monoclinic rhodium tin sulfide RhSnS [No. 14] by r2SCAN meta-GGA => calculated density 7.47 g/cm^3, E_coh 4.45 eV/atom
cubic tantalum iron phosphide TaFeP [No. 216] by r2SCAN meta-GGA => calculated density 10.55 g/cm^3, energy relative to competing phases 171 meV/atom, E_coh 5.90 eV/atom
monoclinic rubidium manganese oxide RbMnO2 [No. 11] by r²SCAN+U+rVV10 => calculated density 4.65 g/cm^3, energy relative to competing phases 48 meV/atom
tetragonal zirconium iridium platinum boride Zr2Ir2Pt4B [No. 139] by DFT (PBE) => calculated density 16.14 g/cm^3, E_coh 6.96 eV/atom, DOS at EF 0.47 per eV per atom
monoclinic Li3SbO4 [No. 15] by r2SCAN meta-GGA => calculated density 4.57 g/cm^3, energy relative to competing phases -38 meV/atom, E_coh 4.35 eV/atom
V3Mo2O6 [C2/m] by r²SCAN+U => calculated density 6.02 g/cm^3
TiNb2Ni9 [Pmmn] by r2SCAN meta-GGA => calculated density 8.90 g/cm^3, energy relative to competing phases 20 meV/atom, E_coh 5.27 eV/atom, DOS at EF 0.66 per eV per atom
rhombohedral yttrium uranium sulfide YU2S2 [No. 166] by r2SCAN meta-GGA => calculated density 10.52 g/cm^3, energy relative to competing phases 12 meV/atom, E_coh 5.79 eV/atom, DOS at EF 0.98 per eV per atom
K2HgAs2 [Pbcn] by r2SCAN meta-GGA => calculated density 3.87 g/cm^3, energy relative to competing phases 103 meV/atom, E_coh 1.99 eV/atom
double perovskite Ba2CaWO6 [No. 225] by r2SCAN meta-GGA => calculated density 6.65 g/cm^3, E_coh 6.19 eV/atom
cubic Re3Si4As3 [No. 229] by DFT (PBE) => calculated density 8.93 g/cm^3, E_coh 5.14 eV/atom, DOS at EF 0.30 per eV per atom
monoclinic sodium silver selenide NaAg3Se2 [No. 12] by r2SCAN meta-GGA => calculated density 6.18 g/cm^3, energy relative to competing phases 26 meV/atom, E_coh 2.88 eV/atom
cubic RbBF4 [No. 216] by r2SCAN meta-GGA => calculated density 2.60 g/cm^3, E_coh 4.91 eV/atom
hexagonal Hf-Re-Rh compound Hf2Re3Rh [No. 194] by r2SCAN meta-GGA => calculated density 16.73 g/cm^3, energy relative to competing phases 67 meV/atom, E_coh 7.30 eV/atom, DOS at EF 0.85 per eV per atom
trigonal lithium manganese zinc phosphide LiMn2Zn2P3 [No. 156] by r²SCAN+rVV10 => calculated density 4.12 g/cm^3, energy relative to competing phases 62 meV/atom, E_coh 3.30 eV/atom
orthorhombic copper iridium oxide CuIrO4 [No. 65] by r2SCAN meta-GGA => calculated density 8.66 g/cm^3, E_coh 4.47 eV/atom, DOS at EF 0.402 per eV per atom